Calculated properties

* amorphous HfO2 with 6.7 OH/nm², HfCl4 adsorbed on a full inhibitor layer of HCOOH (bound by HCOOH + OH* → CHO2* + H2O; 6.7 per nm²), in-plane cell area 1.19 nm²: transition-state theory on ωB97M-V//r2SCAN+rVV10 (remark: not checked against measurements; one patch of a glass that a learned potential made; with estimated vibrations) Arrhenius activation energy of molecular desorption (250 °C) 1.24 eV, log10 of the rate constant of molecular desorption in s⁻¹ (150 °C) 3.8, log10 of the rate constant of molecular desorption in s⁻¹ (250 °C) 6.6, log10 of the rate constant of molecular desorption in s⁻¹ (350 °C) 8.5
* a-SiO2 (F coverage: 4.1 nm⁻²), reaction MoOCl4 → MoOCl3* + Cl* (opening one of the surface's Si-O bonds), in-plane cell area 1.45 nm²: r2SCAN+rVV10 (remark: one patch of a glass that a learned potential made; the slab has a lower form) length of the new Mo-O bond in the product 1.90 Å, length of the new Cl-Si bond in the product 2.03 Å
* bare TiN(100), bis(N,N'-diisopropylacetamidinato)cobalt adsorbed, 1.78 nm² cell: transition-state theory on rev-vdW-DF2//r2SCAN+rVV10 (remark: not checked against measurements; the adsorbed molecule has a nearly broken bond) Arrhenius activation energy of molecular desorption (250 °C) 2.79 eV, log10 of the rate constant of molecular desorption in s⁻¹ (150 °C) -9.7, log10 of the rate constant of molecular desorption in s⁻¹ (250 °C) -3.3, log10 of the rate constant of molecular desorption in s⁻¹ (350 °C) 1.0, log10 of the rate constant of molecular desorption in s⁻¹ (450 °C) 4.0
* bare tungsten(110), H2O adsorbed on a full inhibitor layer of pyrrole (bound by pyrrole → C4H4N* + ½ H2; 4.7 per nm²), in-plane cell area 1.48 nm²: RPBE//r2SCAN+rVV10 (remark: r2SCAN+rVV10 missed its lab check on layers' densities and losses) molecular adsorption energy (negative if bound) -0.05 eV
* bare ruthenium(0001), reaction Ru(tmm)(CO)3 → Ru(tmm)(CO)2* + CO* (Ru(tmm)(CO)3 = tricarbonyl(trimethylenemethane)ruthenium) at a full inhibitor layer of 1-hexene (bound by BuCHCH2 → C6H11* + ½ H2; 4.4 per nm²), 10 Pa gas pressure, 1.57 nm² cell: transition-state theory on rev-vdW-DF2//r2SCAN+rVV10 (remark: not checked against measurements; an unconfirmed saddle; the inhibitors move aside, over an unknown barrier; the top may be a constrained point on the way into the layer; with estimated vibrations) Arrhenius activation energy of the reaction from the adsorbed state (250 °C) 0.73 eV, log10 of the rate constant of the reaction from the adsorbed state in s⁻¹ (250 °C) 5.4, log10 of the reverse rate constant in s⁻¹ (250 °C) 10.7, log10 of the forward rate per site in s⁻¹, ignoring the reverse reaction (250 °C) -4.8